DFT results

Task: estimate the LAK + Landauer transport result for the bcc W(110) / Mo-terminated A15 Mo3Si(001) junction (bottom-to-top order, 20:6 surface-cell match, maximum strain 1.7%, 10° twist between close-packed rows of successive crystals) (remark: the same calculation in r2SCAN missed its lab check on sharp joins of pure metals; an idealized interface; may not be converged; a lower structure may exist).
Answer: specific resistance 1.92 fΩ m², mean electron reflection probability (incident from the lower W) 56.4 %, mean electron reflection probability (incident from the upper Mo3Si) 62.1 % and Landauer conductance per area 0.3079 ×10¹⁵ S/m²

Task: estimate the PBEsol + Landauer transport result for fcc Cu(111) capped by fcc Rh(111) (bottom-to-top order, 16:13 surface-cell match, maximum strain 2.2%, 14° twist between close-packed rows of successive crystals) (remark: the same calculation in r2SCAN missed its lab check; an idealized interface).
Answer: specific resistance 0.469 fΩ m², mean electron reflection probability (incident from the lower Cu) 22.2 %, mean electron reflection probability (incident from the upper Rh) 59.4 % and Landauer conductance per area 0.8705 ×10¹⁵ S/m²

Task: estimate the PBEsol + Landauer transport result for the L12 Al3Sc(111) / 4 atomic planes of W2N (fcc metal with ordered N in half of its octahedral holes)(001) / L12 Al3Sc(111) junction (listed from the bottom up, matched at 3:5:3 surface cells, strained by up to 3.1%, close-packed rows parallel, the two leads twinned) (remark: the same calculation in r2SCAN missed its lab check on sharp joins of pure metals; an idealized interface).
Answer: specific resistance 4.52 fΩ m², mean electron reflection probability 71.1 % and Landauer conductance per area 0.1572 ×10¹⁵ S/m²

Q: What does PBEsol + Landauer transport give for the a fault with a vector of about [0.67 -0.33 0.16], which began as the Al-rich antiphase boundary on (1 1 1) with displacement vector 1/2[1 -1 1] in CsCl-type IrAl (remark: the same calculation in r2SCAN missed its lab check on pure metals' clean boundaries; it slid to another displacement vector as it relaxed; may not be converged)?
A: The specific resistance is 4.77 fΩ m², the mean electron reflection probability is 60.9 % and the Landauer conductance per area is 0.1278 ×10¹⁵ S/m².

Task: estimate the r²SCAN + Landauer transport result for the bcc Mo(110) / AlAu2-terminated P21/m AuAl(101) junction (bottom-to-top order, 13:3 surface-cell match, maximum strain 1.7%, 6° twist between close-packed rows of successive crystals) (remark: this method missed its lab check on sharp joins of pure metals; an idealized interface; may not be converged; a lower structure may exist).
Answer: specific resistance 2.33 fΩ m², mean electron reflection probability (incident from the lower Mo) 75.6 %, mean electron reflection probability (incident from the upper AuAl) 54.6 % and Landauer conductance per area 0.2797 ×10¹⁵ S/m²

Q: What does PBEsol with spin–orbit coupling + Landauer transport give for the [1-10]-tilt symmetric (114) grain boundary in WSi<sub>2</sub> (C11b structure) (remark: the same calculation in r2SCAN missed its lab check on pure metals' clean boundaries; sensitive to the cell, as the crystal has few channels)?
A: The specific resistance is 6.21 fΩ m², the mean electron reflection probability is 50.2 % and the Landauer conductance per area is 0.08091 ×10¹⁵ S/m².

Task: estimate the LAK + Landauer transport result for the hcp Ru(0001) / Al2Mo-terminated R-3c Al5Mo(0001) junction (from bottom to top, 3:1 cell coincidence, strain no more than 2.3%, close-packed rows aligned) (remark: the same calculation in r2SCAN missed its lab check on sharp joins of pure metals; an idealized interface; may not be converged).
Answer: specific resistance 8.42 fΩ m², mean electron reflection probability (incident from the lower Ru) 94.1 %, mean electron reflection probability (incident from the upper Al5Mo) 72.6 % and Landauer conductance per area 0.09903 ×10¹⁵ S/m²

Q: What does r²SCAN + Landauer transport give for the Mo2N (fcc metal with ordered N in half of its octahedral holes)(001) / bcc W(110) junction (bottom-to-top order, 3:8 surface-cell match, maximum strain 2.7%, 8° twist between close-packed rows of successive crystals) (remark: this method missed its lab check on sharp joins of pure metals; an idealized interface; may not be converged; it has moments that may be an artifact)?
A: The specific resistance is 2.44 fΩ m², the mean electron reflection probability (incident from the lower Mo2N) is 66.4 %, the mean electron reflection probability (incident from the upper W) is 67.1 % and the Landauer conductance per area is 0.2731 ×10¹⁵ S/m².

Task: estimate the PBEsol + Landauer transport result for the bcc Mo(110)/fcc Cu(111) interface with 2.6 O atoms/nm² (bottom-to-top order, 11:14 surface-cell match, maximum strain 1.7%, 4° twist between close-packed rows of successive crystals) (remark: the same calculation in r2SCAN missed its lab check on sharp joins of pure metals; an idealized interface).
Answer: specific resistance 1.15 fΩ m², mean electron reflection probability (incident from the lower Mo) 58.4 %, mean electron reflection probability (incident from the upper Cu) 55.4 % and Landauer conductance per area 0.4971 ×10¹⁵ S/m²

Q: What does r²SCAN + Landauer transport give for the [1-210](10-17) symmetric tilt GB (tilt axis, then GB plane) in hcp Ru (remark: this method missed its lab check; may not be converged)?
A: The specific resistance is 0.687 fΩ m², the mean electron reflection probability is 54.3 % and the Landauer conductance per area is 0.7902 ×10¹⁵ S/m².

Q: What does r²SCAN + Landauer transport give for the asymmetric 43.2° grain boundary (5 -8 4)/(-10 -2 1) (Σ35) in fluorite AuAl2 (remark: this method missed its lab check on pure metals' clean boundaries; may not be converged)?
A: The specific resistance is 1.15 fΩ m², the mean electron reflection probability (incident from the (5 -8 4) grain) is 46.0 %, the mean electron reflection probability (incident from the (-10 -2 1) grain) is 45.6 % and the Landauer conductance per area is 0.3999 ×10¹⁵ S/m².

Task: estimate the r²SCAN + Landauer transport result for the hcp Zr twin boundary with twin plane (31-41) (remark: this method missed its lab check; a lower structure may exist; may depend on the cell's size).
Answer: specific resistance 3.03 fΩ m², mean electron reflection probability 59.4 % and Landauer conductance per area 0.1965 ×10¹⁵ S/m²

Task: estimate the PBEsol with spin–orbit coupling + Landauer transport result for the Σ13 (31-40) twin boundary in WC-type WC (remark: the same calculation in r2SCAN missed its lab check on pure metals' clean boundaries).
Answer: specific resistance 16.8 fΩ m², mean electron reflection probability 82.1 % and Landauer conductance per area 0.04880 ×10¹⁵ S/m²

Task: estimate the r²SCAN + Landauer transport result for the all-(111) fcc Al/rock-salt TaN/fcc Al junction with 7 atomic planes of Ta-terminated TaN (stacking sequence from the bottom, 16:13:16 surface-cell match, coherency strain at most 0.5%, relative azimuthal rotation of close-packed rows between neighbours 14° then 14°, untwinned leads of identical orientation) (remark: this method missed its lab check on sharp joins of pure metals; an idealized interface; a lower structure may exist).
Answer: specific resistance 3.02 fΩ m², mean electron reflection probability 81.0 % and Landauer conductance per area 0.2680 ×10¹⁵ S/m²

Task: estimate the r²SCAN + Landauer transport result for the Σ75 (7-51)[11-2] symmetric tilt grain boundary in fcc Ag (remark: this method missed its lab check; a lower structure may exist).
Answer: specific resistance 0.0633 fΩ m², mean electron reflection probability 5.38 % and Landauer conductance per area 0.8507 ×10¹⁵ S/m²

Q: What does PBEsol with spin–orbit coupling + Landauer transport give for the fcc Ir(111) / 12.1 Si atoms per nm² / fcc Ir(111) junction (listed from the bottom up, close-packed rows parallel, the two leads twinned) (remark: the same calculation in r2SCAN missed its lab check on sharp joins of pure metals; an idealized interface)?
A: The specific resistance is 1.01 fΩ m², the mean electron reflection probability is 64.6 % and the Landauer conductance per area is 0.6414 ×10¹⁵ S/m².

Task: estimate the r²SCAN + Landauer transport result for the Σ9 (114)[1-10] symmetric tilt grain boundary in bcc Mo (remark: this method missed its lab check).
Answer: specific resistance 0.891 fΩ m², mean electron reflection probability 52.3 % and Landauer conductance per area 0.5869 ×10¹⁵ S/m²

Task: estimate the PBEsol with spin–orbit coupling + Landauer transport result for the Σ19 (331)[1-10] symmetric tilt grain boundary in bcc W (remark: the same calculation in r2SCAN missed its lab check).
Answer: specific resistance 1.56 fΩ m², mean electron reflection probability 54.5 % and Landauer conductance per area 0.3501 ×10¹⁵ S/m²

Task: estimate the LAK + Landauer transport result for the intrinsic stacking fault on (1 1 1) with displacement vector 1/6[1 1 -2] in fcc Al (remark: the same calculation in r2SCAN missed its lab check).
Answer: specific resistance 0.106 fΩ m², mean electron reflection probability 12.7 % and Landauer conductance per area 1.199 ×10¹⁵ S/m²

Task: estimate the LAK + Landauer transport result for the asymmetric 38.8° grain boundary (-8 -11 10)/(16 -5 -2) (Σ95) in L12 Al3Sc (remark: the same calculation in r2SCAN missed its lab check on pure metals' clean boundaries).
Answer: specific resistance 1.95 fΩ m², mean electron reflection probability (incident from the (-8 -11 10) grain) 51.1 %, mean electron reflection probability (incident from the (16 -5 -2) grain) 53.4 % and Landauer conductance per area 0.2687 ×10¹⁵ S/m²

Q: What does PBEsol + Landauer transport give for the Σ5 (001) twist grain boundary in CsCl-type RhAl (remark: the same calculation in r2SCAN missed its lab check on pure metals' clean boundaries)?
A: The specific resistance is 3.37 fΩ m², the mean electron reflection probability is 61.8 % and the Landauer conductance per area is 0.1833 ×10¹⁵ S/m².

Task: estimate the PBEsol + Landauer transport result for the [1-210](20-23) symmetric tilt GB (tilt axis, then GB plane) in hcp Hf (remark: the same calculation in r2SCAN missed its lab check).
Answer: specific resistance 2.20 fΩ m², mean electron reflection probability 54.8 % and Landauer conductance per area 0.2492 ×10¹⁵ S/m²

Q: What does PBEsol + Landauer transport give for the Σ25 (710)[001] symmetric tilt grain boundary in fcc Cu (remark: the same calculation in r2SCAN missed its lab check; a lower structure may exist)?
A: The specific resistance is 0.0826 fΩ m², the mean electron reflection probability is 8.50 % and the Landauer conductance per area is 1.029 ×10¹⁵ S/m².

Task: estimate the LAK + Landauer transport result for the Σ83 (735)[11-2] symmetric tilt grain boundary in fcc Rh (remark: the same calculation in r2SCAN missed its lab check).
Answer: specific resistance 0.462 fΩ m², mean electron reflection probability 51.5 % and Landauer conductance per area 1.116 ×10¹⁵ S/m²

Task: estimate the PBEsol + Landauer transport result for the N-terminated rock-salt TaN(111) / CsCl-type NiAl(110) junction (bottom-to-top order, 11:8 surface-cell match, maximum strain 1.8%, 8° twist between close-packed rows of successive crystals) (remark: the same calculation in r2SCAN missed its lab check on sharp joins of pure metals; an idealized interface).
Answer: specific resistance 3.41 fΩ m², mean electron reflection probability (incident from the lower TaN) 85.7 %, mean electron reflection probability (incident from the upper NiAl) 77.0 % and Landauer conductance per area 0.2387 ×10¹⁵ S/m²

Q: What does r²SCAN + Landauer transport give for the Σ25 (534)[11-2] symmetric tilt grain boundary in CsCl-type NiAl (remark: this method missed its lab check on pure metals' clean boundaries)?
A: The specific resistance is 0.554 fΩ m², the mean electron reflection probability is 37.1 % and the Landauer conductance per area is 0.6708 ×10¹⁵ S/m².

Q: What does r²SCAN + Landauer transport give for the Σ51 (117)[1-10] symmetric tilt grain boundary in rock-salt TiN (remark: this method missed its lab check on pure metals' clean boundaries; may not be converged)?
A: The specific resistance is 1.82 fΩ m², the mean electron reflection probability is 67.9 % and the Landauer conductance per area is 0.3724 ×10¹⁵ S/m².

Q: What does PBEsol with spin–orbit coupling + Landauer transport give for the hcp Os twin boundary with twin plane (21-33) (remark: the same calculation in r2SCAN missed its lab check)?
A: The specific resistance is 0.931 fΩ m², the mean electron reflection probability is 55.1 % and the Landauer conductance per area is 0.5913 ×10¹⁵ S/m².

Q: What does r²SCAN + Landauer transport give for the MnP-type NiSi(010) / 4 atomic planes of bcc Ta(110) / MnP-type NiSi(010) junction (bottom/middle/top, surface cell ratio 3:11:3, ε<sub>max</sub> = 1.1%, in-plane rotation of close-packed rows between adjacent crystals 7° (lower interface), 7° (upper interface)) (remark: this method missed its lab check on sharp joins of pure metals; an idealized interface; a lower structure may exist)?
A: The specific resistance is 3.31 fΩ m², the mean electron reflection probability is 65.1 % and the Landauer conductance per area is 0.1966 ×10¹⁵ S/m².

Task: estimate the LAK + Landauer transport result for the (40-41) TB in MoP (WC structure) (remark: the same calculation in r2SCAN missed its lab check on pure metals' clean boundaries).
Answer: specific resistance 3.83 fΩ m², mean electron reflection probability 69.4 % and Landauer conductance per area 0.1815 ×10¹⁵ S/m²

Q: What does r²SCAN + Landauer transport give for the fcc Rh(111) / 4 atomic planes of rock-salt TaC(001) / fcc Rh(111) junction (listed from the bottom up, matched at 5:3:5 surface cells, strained by up to 2.9%, each crystal's close-packed rows turned from the last one's by 14° then 14°, the two leads aligned) (remark: this method missed its lab check on sharp joins of pure metals; an idealized interface; it has moments that may be an artifact)?
A: The specific resistance is 1.86 fΩ m², the mean electron reflection probability is 80.6 % and the Landauer conductance per area is 0.4331 ×10¹⁵ S/m².

Q: What does PBEsol + Landauer transport give for the (023) twin boundary in C54 TiSi2 (with a the shortest axis and c the longest) (remark: the same calculation in r2SCAN missed its lab check on pure metals' clean boundaries)?
A: The specific resistance is 2.05 fΩ m², the mean electron reflection probability is 55.1 % and the Landauer conductance per area is 0.2684 ×10¹⁵ S/m².